Calculated properties

r2SCAN predicts that La3AuO6 (space group P2/m, No. 10) (absolute temperature 300 K) has a lattice thermal conductivity within one 100 nm grain (a) of 2.5 W/(m K), a lattice thermal conductivity within one 100 nm grain (b) of 2.9 W/(m K) and a lattice thermal conductivity within one 100 nm grain (c) of 1.7 W/(m K). r2SCAN gives calcium diazide (space group Fddd, No. 70) (absolute temperature 300 K) a lattice thermal conductivity within one 100 nm grain (a) of 3.3 W/(m K), a lattice thermal conductivity within one 100 nm grain (b) of 3.2 W/(m K) and a lattice thermal conductivity within one 100 nm grain (c) of 1.9 W/(m K). r2SCAN predicts that P2O5 (space group Fdd2) (at 600 K) has a lattice thermal conductivity within one 100 nm grain (a) of 3.6 W/(m K), a lattice thermal conductivity within one 100 nm grain (b) of 2.5 W/(m K) and a lattice thermal conductivity within one 100 nm grain (c) of 1.7 W/(m K). r2SCAN gives KBS2O8 (space group P4/ncc) (at 600 K) a lattice thermal conductivity within one 100 nm grain (c) of 2.4 W/(m K). r2SCAN gives RbZn(HSeO3)2Br (space group P2/c, No. 13) (absolute temperature 300 K) a lattice thermal conductivity within one 100 nm grain (b) of 0.54 W/(m K). r2SCAN gives CsNa2Be6(BO3)5 (space group C2) (at 300 K) a lattice thermal conductivity within one 100 nm grain (b) of 1.9 W/(m K). r2SCAN gives Ca2Mg(CO3)3 (space group P31c, No. 159) (absolute temperature 300 K) a lattice thermal conductivity within one 100 nm grain (a) of 2.5 W/(m K), a lattice thermal conductivity within one 100 nm grain (b) of 2.5 W/(m K) and a lattice thermal conductivity within one 100 nm grain (c) of 2.2 W/(m K). r2SCAN gives Ba3Co(CN)3 (space group P63/m, No. 176) (absolute temperature 300 K) a lattice thermal conductivity within one 100 nm grain (c) of 3.3 W/(m K). r2SCAN predicts that KPuO2(CO3) (space group P63/mmc) (at 300 K) has a lattice thermal conductivity within one 100 nm grain (a) of 2.9 W/(m K), a lattice thermal conductivity within one 100 nm grain (b) of 2.9 W/(m K) and a lattice thermal conductivity within one 100 nm grain (c) of 1.1 W/(m K). r2SCAN gives CsNp(PO4)2 (space group P-3, No. 147) (absolute temperature 300 K) a lattice thermal conductivity within one 100 nm grain (a) of 1.4 W/(m K) and a lattice thermal conductivity within one 100 nm grain (b) of 1.4 W/(m K). r2SCAN gives gallium(III) arsenate (space group C2221, No. 20) (absolute temperature 600 K) a lattice thermal conductivity within one 100 nm grain (a) of 2.2 W/(m K), a lattice thermal conductivity within one 100 nm grain (b) of 2.2 W/(m K) and a lattice thermal conductivity within one 100 nm grain (c) of 3.6 W/(m K). r2SCAN gives Rb4CuSi2O7 (space group P-1) (at 300 K) a lattice thermal conductivity within one 100 nm grain (a) of 0.95 W/(m K) and a lattice thermal conductivity within one 100 nm grain (c) of 0.84 W/(m K). r2SCAN predicts that anhydrite (anhydrous calcium sulfate) (space group Cmcm, No. 63) (absolute temperature 300 K) has a lattice thermal conductivity within one 100 nm grain (a) of 4.8 W/(m K), a lattice thermal conductivity within one 100 nm grain (b) of 5.4 W/(m K) and a lattice thermal conductivity within one 100 nm grain (c) of 4.8 W/(m K). r2SCAN gives SrHf4(PO4)6 (space group R-3) (at 300 K) a lattice thermal conductivity within one 100 nm grain (a) of 1.1 W/(m K), a lattice thermal conductivity within one 100 nm grain (b) of 1.1 W/(m K) and a lattice thermal conductivity within one 100 nm grain (c) of 1.1 W/(m K). r2SCAN predicts that moganite-type AlPO4 (space group P2/c) (at 300 K) has a lattice thermal conductivity within one 100 nm grain (a) of 4.8 W/(m K), a lattice thermal conductivity within one 100 nm grain (b) of 2.1 W/(m K) and a lattice thermal conductivity within one 100 nm grain (c) of 4.2 W/(m K). r2SCAN+rVV10 gives Pt(NO3)2 (space group P21/c) (at 300 K) a lattice thermal conductivity within one 100 nm grain (a) of 1.6 W/(m K), a lattice thermal conductivity within one 100 nm grain (b) of 3.1 W/(m K) and a lattice thermal conductivity within one 100 nm grain (c) of 4.7 W/(m K). r2SCAN predicts that aluminum orthoarsenate (space group I-4, No. 82) (absolute temperature 600 K) has a lattice thermal conductivity within one 100 nm grain (a) of 6.4 W/(m K), a lattice thermal conductivity within one 100 nm grain (b) of 6.4 W/(m K) and a lattice thermal conductivity within one 100 nm grain (c) of 3.8 W/(m K). r2SCAN predicts that Cu3Mo2O9 (space group P-1, No. 2) (absolute temperature 300 K) has a lattice thermal conductivity within one 100 nm grain (a) of 1.4 W/(m K), a lattice thermal conductivity within one 100 nm grain (b) of 0.71 W/(m K) and a lattice thermal conductivity within one 100 nm grain (c) of 1.4 W/(m K). r2SCAN+rVV10 predicts that LiOH·H2O (space group C2/m, No. 12) (absolute temperature 300 K) has a lattice thermal conductivity within one 100 nm grain (a) of 5.2 W/(m K), a lattice thermal conductivity within one 100 nm grain (b) of 5.8 W/(m K) and a lattice thermal conductivity within one 100 nm grain (c) of 5.5 W/(m K). r2SCAN gives TlGe3TaO9 (space group P-6c2) (at 300 K) a lattice thermal conductivity within one 100 nm grain (c) of 1.4 W/(m K). r2SCAN predicts that barium aluminum oxide (space group Ama2, No. 40) (absolute temperature 300 K) has a lattice thermal conductivity within one 100 nm grain (a) of 2.8 W/(m K) and a lattice thermal conductivity within one 100 nm grain (c) of 1.4 W/(m K). r2SCAN predicts that Y(SeO4)F (space group C2/m, No. 12) (absolute temperature 300 K) has a lattice thermal conductivity within one 100 nm grain (a) of 2.8 W/(m K), a lattice thermal conductivity within one 100 nm grain (b) of 2.2 W/(m K) and a lattice thermal conductivity within one 100 nm grain (c) of 2.4 W/(m K). r2SCAN predicts that BaPdO3 (space group P63cm, No. 185) (absolute temperature 300 K) has a lattice thermal conductivity within one 100 nm grain (a) of 1.6 W/(m K), a lattice thermal conductivity within one 100 nm grain (b) of 1.6 W/(m K) and a lattice thermal conductivity within one 100 nm grain (c) of 23 W/(m K). r2SCAN+U+rVV10 gives V2Te2O7F2 (space group P-1, No. 2) (absolute temperature 300 K) a lattice thermal conductivity within one 100 nm grain (a) of 2.6 W/(m K) and a lattice thermal conductivity within one 100 nm grain (c) of 2.5 W/(m K).